First-principles data

InZn₂AgS₄ (#82) by r2SCAN meta-GGA -> atomic volume 21.9 Å³/atom
Al₂₇AsP₂₆ (#216) by B3LYP -> net magnetic moment μ 0.00 μB per atom
ZnTiZrN (#63) by r2SCAN meta-GGA -> net magnetic moment μ 0.00 μB per atom
InCd₂AgSe₄ (#121) by r2SCAN meta-GGA -> G-modulus 14 GPa, tensile modulus 39 GPa
CdBa₂Se₃ (#62) by HSE06 hybrid DFT -> calculated smallest direct gap 2.58 eV
Rb2TiP2 (Ibam) by optB86b-vdW -> atomic volume 31.0 Å³/atom
HgCu₂GeSeS₃ (#8) by HSE06 hybrid DFT -> formation enthalpy -0.39 eV atom⁻¹
Hf₃SiO₈ (#121) by HSE06 hybrid DFT -> formation enthalpy -3.41 eV atom⁻¹
RhCeAsN (#129) by r2SCAN meta-GGA -> compression modulus 97 GPa
Y3ZrRh4 (P4/mmm) by r2SCAN meta-GGA -> G-modulus 37 GPa, tensile modulus 102 GPa
Ti₃N₂ (#167), interstitial copper atom by r2SCAN meta-GGA -> ΔV_rel(Cu_i) 15.0 Å^3, ΔM_tot of the cell on adding one Cu atom 0.00 μB
NiBi₂O₆ (#136) by HSE06 hybrid DFT -> calculated smallest direct gap 0.78 eV, D_calc 8.49 g cm⁻³, signed distance to the hull of all other phases (positive above) 72 meV/atom
Mg₇Sr₂ (#166), (011̄5) slab by r2SCAN meta-GGA -> surface energy γ 0.71 J/m²
InBa₃As₃ (#62), (102) slab by r2SCAN+rVV10 -> surface energy γ 0.61 J/m²
K2Cd2O3 (P21/c) by G0W0 with the Bethe-Salpeter equation (from r2SCAN) -> calculated optical band gap (G0W0-BSE) 1.96 eV, lowest zero-momentum exciton energy EX (G0W0/BSE) 1.96 eV, calculated excitonic binding energy entering the optical bandgap 0.19 eV
GaInTeSe (#187) by a fit to the RPA's screening (on r2SCAN's bands) -> screening parameter μ 1.15 Å⁻¹
SnAg₂Te₂Se (#36) by HSE06 hybrid DFT -> calculated smallest direct gap 0.53 eV, calculated band gap with SOC 0.36 eV
AgCaP (#194) by r2SCAN meta-GGA -> G-modulus 38 GPa, tensile modulus 96 GPa
SnMg₅Y₆ (#65), (100) slab by r2SCAN meta-GGA -> work function φ 3.67 eV
Al₂₄Ti₇Sb (#123), (001) slab by r2SCAN meta-GGA -> surface energy γ 1.54 J/m²
HgCd3Se4 (P-4m2) by r2SCAN+rVV10 -> D_calc 6.21 g cm⁻³, signed distance to the hull of all other phases (positive above) 9 meV/atom, atomization energy per atom 2.53 eV atom⁻¹
HgEu₃O (#221) by r2SCAN meta-GGA -> maximum on-site magnetic moment 6.74 μB, magnetization 2.09 T, magnitude of the spin polarisation of the Fermi-level density of states 55 %, E(lowest non-FM order) − E(FM) 26 meV per magnetic atom
SrGa2O4 (Pnma) by the study of doping limits (r2SCAN, against HSE06's band edges) -> n-type doping limit below the CBM 1.11 eV, p-type Fermi-level pinning energy above the valence-band maximum 1.66 eV
Ni₉Mg₂Pr (#166), (011̄2) slab by r2SCAN meta-GGA -> surface energy γ 1.89 J/m²
V₁₆Zn₁₅SbO₄₈ (#1) by r2SCAN+U -> D_calc 5.23 g cm⁻³, signed distance to the hull of all other phases (positive above) 34 meV/atom
ZnCd₂Se₃ (#9) by derived from a search for surface states (r2SCAN+rVV10) (remark: may differ on a face or cut of like energy) -> semi-local surface gap normalised to the bulk value, Eg,surf/Eg,bulk 100 %
Zn₂Ir₂La (#123), (111) slab by RPA, on RPBE's structures -> RPA adsorption energy of H -0.78 eV
Ir₂Y₅ (#15) by r2SCAN meta-GGA -> atomic volume 26.4 Å³/atom
ZnRh₂₃Nb₈ (#123) by r2SCAN meta-GGA -> formation enthalpy -0.56 eV atom⁻¹
Mg4AuIn2 (I4/mmm) by r2SCAN+rVV10 -> net magnetic moment μ 0.00 μB per atom
NiSb3 (Im-3) by r2SCAN meta-GGA -> G-modulus 38 GPa, tensile modulus 99 GPa
chalcopyrite CdGeP₂ by an optimally tuned hybrid (PBE-based, with a spin-orbit correction) -> calculated Eg^dir − Eg (optimally tuned hybrid) 0.00 eV